Formula & Space group & Case & expt. & Method & Remark & Result \\
\hline
Th5Pb3Ge & P63/mcm & - & - & r2SCAN & - & cell volume per atom 29.9 Å³ per atom \\
Ag$_2$BeSiTe$_4$ & I$\bar{4}$ & - & - & r2SCAN & - & cell volume per atom 28.1 Å³ per atom \\
AgAuSnTe$_3$ & P2$_1$/m & - & - & r²SCAN+rVV10 & - & net magnetic moment μ 0.00 μ_B/atom \\
TbTiO$_3$Br & C2/m & - & - & HSE06 & - & ΔH$_f$ -3.16 eV/atom \\
orthorhombic perovskite SrHfO$_3$ & Pnma & (121) surface & - & r2SCAN & - & surface energy γ 1.43 J m-2 \\
AlB2-type MgB$_2$ & - & - & density = 2.63 g/cm³ (hexagonal, theoretical density from lattice), cohesive energy = 323.3 kcal/mol (derived from the formation enthalpy) & r2SCAN & - & ρ 2.66 g cm⁻³; E$_{hull}$ (compound itself excluded from the hull) -29 meV/atom; cohesive energy 4.88 eV/atom; DOS at the Fermi level 0.22 per eV per atom \\
Sc$_3$Sb$_2$Te & Immm & - & - & r²SCAN+rVV10 & 96% if the elements aren't told apart & percentage of total facet area from the dominant form in the equilibrium morphology 62 % \\
CaCd$_{15}$Se$_{16}$ & Im$\bar{3}$m & - & - & B3LYP & - & ΔH$_f$ -0.68 eV/atom \\
FeWO$_4$ & P$\bar{1}$ & - & - & r²SCAN+U & - & net magnetic moment μ 0.00 μ_B/atom \\
Zr$_4$SiC$_3$ & P6$_3$/mmc & - & - & r2SCAN & - & cell volume per atom 14.7 Å³ per atom \\
Ta$_5$Sb$_4$ & I4/m & - & - & r²SCAN, quasi-harmonic to first order & - & mean linear thermal expansion coefficient at 300 K from r2SCAN 8.5 ppm/K; r²SCAN mean coefficient of linear thermal expansion (CLTE) between 300 and 1000 K 8.9 ppm/K; r2SCAN-calculated mean Grüneisen constant at 300 K 1.44; thermal pressure coefficient αK_T at 300 K calculated with r²SCAN 2.75 MPa/K \\
Bi3O2Se3 & I4/mmm & Br on Se's site & - & the study of a defect (r²SCAN+rVV10, against HSE06's band edges) & - & ΔH$_f$ of the defect at E$_F$ = E$_{VBM}$ + E$_g$/2 in its most favorable growth limit 1.01 eV \\
Y$_{16}$RhHf$_{15}$O$_{56}$ & R$\bar{3}$m & - & - & r2SCAN & - & cell volume per atom 12.9 Å³ per atom \\
Y$_2$ScNi & Pnma & - & - & PBEsol & - & bulk elastic modulus 61 GPa \\
NiZn4 & I4/m & - & - & r2SCAN & - & shear modulus μ 50 GPa; elastic modulus 132 GPa \\
UFeGa & P$\bar{6}$2m & (11$\bar{2}$1) surface & - & r2SCAN & - & surface energy γ 1.40 J m-2 \\